DFT results

rVV10 predicts that Cr<sub>2</sub>PdTe<sub>6</sub> (P-31m, #162) has a density of states within about 0.2 eV of the Fermi level of 0.447 states/eV per atom, a spin polarisation near the Fermi level of 27.81 %, a shear modulus (Hill average) of 15.91 GPa, a Young's modulus (Hill average) of 42.24 GPa, an elastic constant C11 of 75.95 GPa and an elastic constant C12 of 32.48 GPa.
SevenNet-l3i5 (machine-learned potential) gives Pt8Ag (P-31m) (remark: without LO-TO splitting) a highest zone-center phonon frequency of 170 cm-1.
PBEsol gives a Cr-for-vanadium substitution (Cr<sub>V</sub>) in VCo<sub>3</sub> (Pm-3m, #221) (1 in 8) a density of states within about 0.4 eV of the Fermi level of 1.001 states/eV per atom.
HSEsol predicts that SnSiGe<sub>2</sub> (Pmc2<sub>1</sub>, #26) has a computed widest gap near the Fermi level of 0.379 eV and a computed gap between filled and empty levels of 0.379 eV.
r2SCAN predicts that the (001) surface of Hf2TaNbGe2 (Immm) (7.3 Å film) has a mean distance to the nearest neighbour of 2.730 Å, a distance between the film's outermost nuclei of 4.669 Å and a shortest distance between two atoms of 2.724 Å.
PET-OMAD-S (machine-learned potential) predicts that Ti<sub>3</sub>ZnN (P6<sub>3</sub>/mmc, #194) has a volume of 13 Å³/atom.
r2SCAN gives Bi substituting for Ir in NbIr3 (Pm-3m) (1 in 24) a substitution energy of 3.5 eV.
r2SCAN predicts that a neutral Rh-on-Sb antisite in LaRhNiSnSb (P4/nmm) (30-atom cell) has a mean outward shift of the defect site's first shell of neighbours of -0.077 Å and a largest shift of a host atom of 0.190 Å.
LDA gives Ir<sub>8</sub>Pt (C2/m, #12) a density of states within about 0.4 eV of the Fermi level of 1.018 states/eV per atom.
r2SCAN gives the (100) surface of WCoPt2 (I4/mmm) (7.5 Å film) a density of states within about 0.2 eV of the Fermi level of 0.579 states/eV per atom, a spin polarisation near the Fermi level of -14.40 % and a largest spin moment on one atom of 1.998 μB.
HSE06 gives K2Pb2Ge2O7 (P-3) a computed band gap of 4.2 eV.
r²SCAN+SOC predicts that Pt<sub>7</sub>Cu (Fm-3m, #225) has a density of states within about 0.4 eV of the Fermi level of 1.066 states/eV per atom.
r2SCAN predicts that an In-for-W substitution (InW) in huanzalaite (MgWO<sub>4</sub>) (1 in 4) (remark: doubtful) has a substitution energy of 9.3 eV.
r2SCAN predicts that Ta<sub>2</sub>AgAl<sub>3</sub> (P6<sub>3</sub>/mmc, #194) has a density of states within about 0.4 eV of the Fermi level of 0.250 states/eV per atom.
EV93 gives Mo3RuGe4 (R3) a density of states within about 0.4 eV of the Fermi level of 0.750 states/eV per atom.
PBEsol gives a (110) slab of V<sub>2</sub>Mo (I4/mmm, #139) (10.6 Å film) a surface energy of 2.8 J/m2.
TM gives a Hf-for-Cu substitution (HfCu) in MgCu<sub>2</sub>SiS<sub>4</sub> (Pmn2<sub>1</sub>, #31) (1 in 8) (remark: doubtful: differences from other cells or methods may come from unequal k-meshes, smearings or other settings) a largest spin moment on one atom of 0.408 μB.
HSE06+D3 predicts that a sheet of InGaSTe (P-3m1) (1 layer) has a cleavage energy of 0.2 J/m2.
PBEsol predicts that a (110) slab of SrTl (Pm-3m, #221) (17.0 Å film) has a work function of 3.0 eV.
LDA gives Bi substituting for Se (site 1 of 4) in Zn3Se2Te (P3m1) (1 in 16) a computed gap between filled and empty levels of 0.000 eV.
PBEsol+DMFT predicts that a (010) slab of NbWMo<sub>2</sub> (Immm, #71) (9.0 Å film) has a largest lasting moment of a d shell in the paramagnet of 0.112 μB, a largest instantaneous moment of a d shell of 1.797 μB and a mass enhancement of the quasiparticles of 1.089.
rVV10 gives a sheet of W<sub>3</sub>Mo<sub>2</sub>S<sub>10</sub> (Cm, #8) (2 layers) a cleavage energy of 0.5 J/m2.
r²SCAN+SOC predicts that the (001) surface of LaIrIn4 (Pmma) (7.4 Å film) (remark: doubtful: it includes the strain energy of another functional's geometry) has a surface energy of 1.0 J/m2.
LDA gives a Hf-for-Zr substitution (HfZr) (3-fold site) in ZrWN<sub>2</sub> (P-6, #174) (16.7% Hf) a density of states within about 0.4 eV of the Fermi level of 0.172 states/eV per atom.
RPA@r²SCAN predicts that Nb<sub>2</sub>RuAl<sub>3</sub> (P6<sub>3</sub>/mmc, #194) has a formation energy of -0.5 eV/atom.
HSE06 gives a S-for-O substitution (SO) (site 2 of 3) in AgInSe<sub>2</sub>O<sub>8</sub> (C2/m, #12) (1 in 32) a substitution energy of 1.5 eV.
HSE06 gives FeCo5Ga6 (C2/m) a density of states within about 0.4 eV of the Fermi level of 0.161 states/eV per atom.
HSE06 predicts that an Au-for-Ni substitution (AuNi) in Ni<sub>2</sub>In<sub>3</sub> (P-3m1, #164) (1 in 12) (remark: doubtful: it includes the strain energy of another functional's geometry) has a substitution energy of 0.2 eV.
N12 predicts that NiAu<sub>5</sub>Cu<sub>6</sub> (Cmmm, #65) has a density of states within about 0.4 eV of the Fermi level of 0.317 states/eV per atom.
r2SCAN predicts that a W-for-Sc substitution (WSc) in YSc<sub>2</sub>InN (P2/m, #10) (1 in 12) has a substitution energy of 3.0 eV.
PBEsol gives monoclinic Bi2Ir (C2/m, No. 12) a volume of 25 Å³/atom.
PET-OMat-S (machine-learned potential) predicts that Cr<sub>4</sub>Cu<sub>2</sub>CN (Pmm2, #25) has a formation energy of 0.0 eV/atom.